First-principles data

GeSi7C2 in Imm2, at 1.5 GPa / mBEEF / calculated band gap: 0.00 eV
K2O in Pnma / PBEsol (remark: without LO-TO splitting) / highest zone-center phonon frequency: 318 cm-1
Ga6C3N2 in R-3m / r2SCAN / density: 6.017 g/cm³ / mean distance to the nearest neighbour: 1.947 Å / lattice constant a: 3.308 Å / lattice constant c: 42.13 Å / mean distance from the Ga site to its first shell of neighbours: 1.977 Å
CoPtNi₂Si₄ in Amm2, Amm2 configuration, 50% heteroatomic pairs / SG4 / volume: 11.9 Å³/atom
FePd₂Ni₅ in I4/mmm / PET-OMat-S (machine-learned potential) / volume: 12.1 Å³/atom
FeCo2Ga in Fm-3m / r2SCAN / bulk modulus: 202 GPa
Chevrel-phase Mo₃Te₄, (112̄0)-plane biaxial strain: +0.8% / HSE06 / energy relative to the unstrained cell: -0.128 meV/atom / mean in-plane stress, positive in tension: 0.118 GPa
RuO4 in C2/c, +1% biaxial strain in the (001) plane / BEEF-vdW / volume: 18.3 Å³/atom
Sr₃C in Cmme, at the lattice parameters of Ba₃C / PBEsol / density of states within about 0.2 eV of the Fermi level: 1.128 states/eV per atom
CuCd₂GaS₄ in I4̄2m, -1.5% strain along the [001] axis, no transverse cell relaxation / GLLB-SC / mean electron effective mass: 0.17 m_e
Ti₂TaW₅ in P4₂/mmc / PET-MAD-S 1.6 (machine-learned potential) / formation energy: -0.07 eV/atom
KVCl₆ in F4̄3m / SevenNet-0 (machine-learned potential) / longitudinal speed of sound in a polycrystal: 2.402 km/s / transverse speed of sound in a polycrystal: 1.070 km/s / elastic Debye temperature: 114.7 K
MgSbTe2I in C2/m / PET-OMAD-S (machine-learned potential) / shear modulus (Hill average): 14.09 GPa / Young's modulus (Hill average): 35.18 GPa / Poisson's ratio (Hill average): 0.249 / longitudinal speed of sound in a polycrystal: 2.761 km/s / transverse speed of sound in a polycrystal: 1.597 km/s / elastic Debye temperature: 166.7 K
AuCuIn2 in P-6m2 / BEEF-vdW / volume: 21.3 Å³/atom
Ir₇Ga₃ in C2/m / HSE06 / volume: 14.2 Å³/atom
NiTi in P31m, at 8 GPa / r2SCAN / net magnetic moment: 0.19 μB/atom